crystal, symmetry, system, functional, remark, result
PtNiGe, Pmmn, "(100) surface plane, slab thickness = 9.8 Å", r2SCAN, -, calculated energy gap 0.00 eV
ordered Ta0.5Nb0.5N, P-6m2, "neutral tantalum vacancy (V_Ta), 32-atom supercell, elemental reference states", PBE, -, ΔEf 3.53 eV
Hf2TiVO8, C222, -, PBEsol, -, enthalpy of formation -3.16 eV atom⁻¹
LaAgZnAs2, P3m1, "(11-20) surface, 8.6 Å film", PBE+D3(BJ), -, electron affinity (EA) 3.08 eV
CaTlScN2, R3m, "(11-20) surface plane, slab thickness = 5.1 Å", PBEsol, -, average nearest-neighbor distance ⟨dNN⟩ 2.126 angstrom; film thickness (nucleus to nucleus) 4.035 angstrom; closest atom–atom distance 1.915 angstrom
CuZnO2, P3m1, "neutral copper vacancy (V_Cu), supercell size: 36 atoms", PBEsol, -, mean density of states in a window of roughly ±0.4 eV centred on EF 0.593 states/eV per atom
ordered Zr0.5Ti0.5Si, P21/m, "(010) surface plane, slab thickness = 5.5 Å", PW91, doubtful: it includes the strain energy of another functional's geometry, surface energy per unit area 1.77 J/m²
MgMnS2, Cm, "(010) surface plane, slab thickness = 5.5 Å", PBE, not the ground state, average nearest-neighbor distance ⟨dNN⟩ 2.399 angstrom; film thickness (nucleus to nucleus) 4.103 angstrom; closest atom–atom distance 2.324 angstrom